Computed values

| formula | symmetry | system | method | result |
|---|---|---|---|---|
| Sr₃Co₂NbO₉ | C2 | - | r2SCAN+U shifted to the HSE06 gap | RI (long-wavelength limit) 2.88; high-frequency relative permittivity 8.30; 589 nm refractive index 2.68; double refraction at long wavelengths 0.818; Δn(589 nm) 1.305; direct optical absorption onset E_onset at 1 μm⁻¹ 1.23 eV |
| AmIrIn | P-62m | - | DFT (r2SCAN) | DOS(E_F) 0.79 per eV per atom |
| Rb₆Sn₃Cl₁₄ | P3 | recoil-free γ-ray resonance absorption by tin-119 | r2SCAN+rVV10 | mean IS (vs. CaSnO₃ or SnO₂) 2.80 mm/s |
| RuS3O9 | Cc | - | DFT (r2SCAN) | hole effective mass at 15 degrees from the crystallographic c direction 11 m_0; hole effective mass along [010] 20 m_0; hole effective mass at 15° from the a* axis 30 m_0 |
| Ta₄SnGeC₂ | P6̄m2 | - | DFT (r2SCAN) | unscreened Drude plasma frequency ħω_p 4.77 eV; lowest of the three principal unscreened plasma energies 3.73 eV; lowest-energy plasmon 20.98 eV; negative of the ratio of the real to the imaginary part of the permittivity at 633 nm 0.05; total solar absorptance of an opaque surface 41 %; daylight transmittance of a 10 nm film 25 % |
| MgNiP | P6̄2m | - | DFT (r2SCAN) | mean Bader atomic volume of magnesium 5.2 Å3; mean Bader atomic volume of nickel 13.2 Å3; mean Bader atomic volume of phosphorus 21.7 Å3 |
| Cu6Au | R-3m | - | DFT (r2SCAN) | average Cu Bader charge 0.10 e; average Au Bader charge -0.59 e |
| Sr₂BiTe | Cmcm | - | r2SCAN+rVV10 | unscreened Drude plasma frequency ħω_p 2.31 eV; lowest of the three principal unscreened plasma energies 0.99 eV; lowest-energy plasmon 1.16 eV; spectral width of the transmission window above the plasmon 0.11 eV; total solar absorptance of an opaque surface 69 %; daylight transmittance of a 10 nm film 50 % |